Computed values

crystal  space group  method  result
Ca2Pt3ZnSn4  P-4m2  r²SCAN  Pt–Sn nearest-neighbor distance 2.61 Å; Zn–Sn nearest-neighbor distance 2.69 Å; Ca–Sn nearest-neighbor distance 3.39 Å
Ca3Sb2 (tricalcium diantimonide)  Pnma  r2SCAN+rVV10  Ca–Sb nearest-neighbor distance 3.08 Å
Ag4ZnGa3  Immm  r²SCAN  Ag–Zn nearest-neighbor distance 2.67 Å; Ag–Ga nearest-neighbor distance 2.72 Å
Cr9(PO4)8  P-1  r2SCAN+U  P–O nearest-neighbor distance 1.49 Å; Cr–O nearest-neighbor distance 1.86 Å
La2AgAu  Pmc21  r²SCAN  Ag–Au nearest-neighbor distance 3.02 Å; La–Au nearest-neighbor distance 3.15 Å; La–Ag nearest-neighbor distance 3.19 Å
CsPu3F9  P-6m2  r2SCAN+U  Pu–F nearest-neighbor distance 2.29 Å; Cs–F nearest-neighbor distance 3.36 Å
Cs3PoF8  I-42m  r²SCAN  Po–F nearest-neighbor distance 2.15 Å; Cs–F nearest-neighbor distance 2.94 Å
Tl2VCl3F  Immm  r2SCAN+U+rVV10  V–F nearest-neighbor distance 2.05 Å; V–Cl nearest-neighbor distance 2.50 Å; Tl–Cl nearest-neighbor distance 3.17 Å
C18H14Cl2PdSe2  P-1  r2SCAN+rVV10  C–H nearest-neighbor distance 1.08 Å; minimum C–C interatomic distance 1.38 Å; C–Se nearest-neighbor distance 1.93 Å; Pd–Cl nearest-neighbor distance 2.34 Å
Li6NI3  I4/m  r²SCAN  Li–N nearest-neighbor distance 1.92 Å; Li–I nearest-neighbor distance 2.86 Å
BiSbO3  C2/c  r²SCAN  Sb–O nearest-neighbor distance 1.97 Å; Bi–O nearest-neighbor distance 2.28 Å
NaMnPuBr6  P-31c  r2SCAN+U+rVV10  Mn–Br nearest-neighbor distance 2.70 Å; Pu–Br nearest-neighbor distance 2.87 Å; Na–Br nearest-neighbor distance 2.95 Å
RbGdCdSe3  Cmcm  r2SCAN+rVV10  Cd–Se nearest-neighbor distance 2.59 Å; Gd–Se nearest-neighbor distance 2.92 Å; Rb–Se nearest-neighbor distance 3.43 Å
Y2Ni4IrGa3  P-4m2  r²SCAN  Ni–Ga nearest-neighbor distance 2.37 Å; Ni–Ir nearest-neighbor distance 2.45 Å; Y–Ni nearest-neighbor distance 2.97 Å
Ba5LaSi6  Pnma  r²SCAN  minimum Si–Si interatomic distance 2.40 Å; La–Si nearest-neighbor distance 3.18 Å; Ba–Si nearest-neighbor distance 3.38 Å
Na2CaCeTe4  P2/m  r2SCAN+rVV10  Ce–Te nearest-neighbor distance 3.05 Å; Ca–Te nearest-neighbor distance 3.15 Å; Na–Te nearest-neighbor distance 3.17 Å